Q: What does HSE06 give for a neutral Si vacancy in Zr2PdSi2 (space group Immm) (35-atom cell, from the pure elements) (remark: doubtful: it includes the strain energy of another functional's geometry)?
A: The formation energy is 3.1 eV.

Q: What does HSE06 give for the neutral point defect Va_Al in Zr3PdNiCuAl3 (space group P-6) (27-site supercell, all Δμ = 0 relative to the elemental phases) (remark: doubtful: it includes the strain energy of another functional's geometry)?
A: The formation energy is 3.2 eV.

Q: What does HSE06+D3(BJ) give for the neutral point defect Va_Se in CdHg2S2Se (space group C2) (24-site supercell, all Δμ = 0 relative to the elemental phases) (remark: doubtful: it includes the strain energy of another functional's geometry)?
A: The formation energy is 1.6 eV.

Q: What does r2SCAN+SOC give for the neutral point defect In_As in In2Ga2AsSb3 (space group Amm2) (32-site supercell, all Δμ = 0 relative to the elemental phases) (remark: doubtful: it includes the strain energy of another functional's geometry)?
A: The formation energy is 1.4 eV.

Q: What does SCAN+rVV10 give for the neutral point defect Ni_i in NiSe2V2O10 (space group P-1) (30-site supercell, all Δμ = 0 relative to the elemental phases) (remark: doubtful: it includes the strain energy of another functional's geometry)?
A: The formation energy is 0.2 eV.

Q: What does r²SCAN give for the neutral point defect Ni_i in Rh2NiAl4 (space group R-3m) (28-site supercell, all Δμ = 0 relative to the elemental phases)?
A: The formation energy is -1.1 eV.

Q: What does MS1 give for the neutral point defect Va_N (next to 3 Mg, 2 Ta and 1 Ti) in Mg4Ta3TiN8 (space group R-3m) (32-site supercell, all Δμ = 0 relative to the elemental phases) (remark: doubtful: it includes the strain energy of another functional's geometry)?
A: The formation energy is 3.2 eV.

Q: What does r2SCAN+rVV10 give for a neutral Hf vacancy (next to 3 S and 3 Se) in a sheet of Hf2S3Se (36-atom cell, from the pure elements) (remark: doubtful: it includes the strain energy of another functional's geometry)?
A: The formation energy is 8.4 eV.